{"formula": "decomposition of surface-bound CHC(O)CC(O)O to surface-bound CHC(O)CCO and oxygen adatom on Ir(100)", "xc": "optB88-vdW//rev-vdW-DF2", "remark": "not checked against measurements", "ΔE_rxn (species adsorbed separately) [eV]": 0.36}
{"formula": "Ru(10-10) with a terrace Cl coverage of 1.1 nm⁻²", "case": "etch step *RuCl3 + *Cl → RuCl4(g) (the Ru is an adatom, and takes Cl from the terrace), lateral cell area of 0.92 nm²", "xc": "r²SCAN+rVV10", "remark": "not checked against measurements; its electronic state is in doubt; r2SCAN+rVV10's magnetism here may be an artefact", "E_rxn to the adsorbed product state [eV]": 0.48}
{"formula": "surface reaction PH3* → PH2* + H* over θ-CuAl2(101) (Al/Cu termination)", "xc": "rev-vdW-DF2", "remark": "not checked against measurements", "ΔE_rxn (species adsorbed separately) [eV]": -0.45}
{"formula": "reaction Al(N(CH3)2)2(iPr-amd)* → Al(N(CH3)2)2* + iPr-amd* on Al-terminated NiAl(100)", "case": "iPr-amd: N,N'-diisopropylacetamidinate", "xc": "rev-vdW-DF2", "remark": "this method puts whole depositions too far uphill", "ΔE_rxn (species adsorbed separately) [eV]": -1.00}
{"formula": "SiBr2CH3* → SiBrCH3* + Br* on the Si-terminated (10-11) surface of hexagonal MoSi2", "xc": "optB88-vdW//rev-vdW-DF2", "remark": "not checked against measurements; the surface itself rearranges", "ΔE_rxn (species adsorbed separately) [eV]": -0.80}
{"formula": "elementary step H2* → 2H* on Rh(111) in the presence of 7.9 NH* per nm²", "case": "simulation cell of 1.01 nm² in the surface plane", "xc": "rev-vdW-DF2", "remark": "not checked against measurements", "ΔE_rxn (species adsorbed separately) [eV]": -0.04}
{"formula": "WO3 in the amorphous state", "case": "reaction W-O + H2 → W-H + H-O of one molecule with one W-O bond, arithmetic mean across 3 typical bonds", "xc": "PBE0-D3(BJ) on r²SCAN+rVV10 geometries", "remark": "the same calculation in r2SCAN+rVV10 missed its lab check on reaction energies; a learned potential made the glass; its cells are open ones, with large voids; the search is unsure in glasses with a metal; reducing the cations instead may be far more favourable; at some sites the attacked bond doesn't fully break", "reaction energy relative to the gas-phase molecule and the pristine glass (negative = exothermic) [eV]": 0.75}
{"formula": "β-Si3N4(0001) surface with 6.0 NH2/nm² and 6.0 NH/nm²", "case": "reaction N-SiH2(NHtBu)* + H → N-SiH2* + tBuNH2 (ligand's removal by a hydrogen atom; following N-H* + SiH2(NHtBu)2 → N-SiH2(NHtBu)* + tBuNH2; the grafted Si is bonded to one NH of the surface), periodic cell with a 1.50 nm² cross section", "xc": "HSE06-D3(BJ)//r²SCAN+rVV10 with a CCSD(T) cluster correction", "remark": "not checked against measurements", "reaction energy from separated reactants to separated products [eV]": 0.00}
{"formula": "reaction Ti(N(CH3)2)2Cl2* → Ti(CH3NCH2)(N(CH3)2)Cl2* + H* on Si/Ti-terminated C54-TiSi2(131) (axes a < b < c)", "xc": "r²SCAN+rVV10//rev-vdW-DF2", "remark": "this method puts whole depositions too far uphill", "ΔE_rxn (species adsorbed separately) [eV]": -0.05}
{"formula": "Ge(110), with one H on each top Ge atom", "case": "etch step (*Ge)(*GeH)2Ge• + SF4(g) → (*Ge)(*GeH)2GeF + SF3(g) (the dangling bond taking F from SF4), 1.36 nm² cell", "xc": "HSE06-D3(BJ)//r²SCAN+rVV10", "remark": "not checked against measurements; a structure isn't fully relaxed", "reaction energy from separated reactants to separated products [eV]": -0.75}
{"formula": "hydroxylated (101) face of α-cristobalite (SiO2) bearing 4.9 Q³ silanols per nm²", "case": "etch step (*NH)SiF2(CH3) + HF(g) + NH3(g) → *NH2 + NH3(g) + SiF3(CH3)(g) (HF breaking the last Si-N back bond, with NH3 as the proton's relay), periodic slab with a lateral area of 1.63 nm²", "xc": "RPBE//r²SCAN+rVV10", "remark": "not checked against measurements", "reaction energy from separated reactants to separated products [eV]": -0.82, "ΔE_rxn (separated reactants → separated products, best site found) [eV]": -0.89, "energy of the adsorbed products relative to the separated reactants [eV]": -0.62}
{"formula": "reaction of adsorbed H2O with adsorbed O to form 2 adsorbed OH on the Al/Ru-terminated (110) surface of RuAl", "xc": "r²SCAN+rVV10//rev-vdW-DF2", "remark": "not checked against measurements; the slab's lower magnetic state isn't used", "ΔE_rxn (species adsorbed separately) [eV]": -0.21}
{"formula": "the reaction Zr(C2H5)Cp2Cl* → Zr(C2H4)Cp2Cl* + H* on Al-terminated D023-ZrAl3(110)", "xc": "optB88-vdW//rev-vdW-DF2", "remark": "this method puts whole depositions too far uphill", "ΔE_rxn (species adsorbed separately) [eV]": -0.11}
{"formula": "splitting of CH3CCHCCH* into CH3CCHC* and CH* on the Ni2Al3(10-11) surface with aluminum as the outermost layer", "xc": "optB88-vdW//rev-vdW-DF2", "remark": "not checked against measurements", "ΔE_rxn (species adsorbed separately) [eV]": -0.96}
{"formula": "reaction PH* → H* + P* on Al/Cu-terminated η2-CuAl(001) (axes b < c < a)", "xc": "rev-vdW-DF2", "remark": "not checked against measurements", "ΔE_rxn (species adsorbed separately) [eV]": -0.49}
{"formula": "amorphous HfO2 surface with 6.7 OH nm⁻²", "case": "etch step *Hf + *OH + HF(g) + NH3(g) → *Hf-F + H2O(g) + NH3(g) (HF turning OH into H2O, with NH3 as the proton's relay), lateral cell area of 1.19 nm²", "xc": "RPBE//r²SCAN+rVV10", "remark": "not checked against measurements; one patch of a glass that a learned potential made; the product is barely a minimum", "reaction energy before product desorption, relative to the separated reactants [eV]": -1.02}
{"formula": "(NH2 + H)/AlN(10-10) at a coverage of one NH2 on each surface Al and one H on each surface N", "case": "reaction N-AlEt2* + NH2 → N-AlEt(CH2CH2)* + NH3 (hydrogen abstraction by a radical; following N-H* + AlEt3 → N-AlEt2* + C2H6; the grafted Al is bonded to one N and one NH2 of the surface), periodic cell with a 0.93 nm² cross section", "xc": "RPBE//r²SCAN+rVV10", "remark": "not checked against measurements", "reaction energy from separated reactants to separated products [eV]": -0.68, "ΔE (separated reactants → adsorbed products, before desorption) [eV]": -0.70, "desorption energy of the gas-phase product [eV]": 0.02}
{"formula": "SiH2I2* → SiHI2* + H* on NiSi(111) (Ni/Si-terminated) with 0.6 nm⁻² of preadsorbed 1,4-diisopropyl-1,4-diazabutadiene", "case": "1.54 nm² cell, iPr-dad: 1,4-diisopropyl-1,4-diazabutadiene", "xc": "r²SCAN+rVV10//rev-vdW-DF2", "remark": "not checked against measurements; an adsorbed state may be short-lived", "ΔE_rxn (species adsorbed separately) [eV]": -0.09}
{"formula": "bare (110) face of InP", "case": "reaction In(CH3)3(g) → In(CH3)2* + CH3* (dissociative adsorption; In(CH3)2 goes to the P atom and CH3 to the In atom) at two bonded surface atoms (bare In and bare P), periodic cell with a 1.47 nm² cross section", "xc": "rev-vdW-DF2//r²SCAN+rVV10", "remark": "not checked against measurements; other bonds change too", "reaction energy relative to the separated reactants [eV]": -1.31}
{"formula": "hydroxylated α-Al2O3(0001) (15.3 bridging OH nm⁻²)", "case": "reaction OH* + N2H4 → NHNH2* + H2O (surface group's replacement), periodic cell with a 1.37 nm² cross section", "xc": "r²SCAN+rVV10", "remark": "not checked against measurements; the product isn't quite the equation's", "reaction energy from separated reactants to separated products [eV]": 2.99, "ΔE (separated reactants → adsorbed products, before desorption) [eV]": 2.09, "desorption energy of the gas-phase product [eV]": 0.90}